Within r²SCAN, GaO$_{6}$PSr$_{2}$ in Fm$\bar{3}$m, #225 is found to have an E$_{f}$ of -2.57 eV atom⁻¹.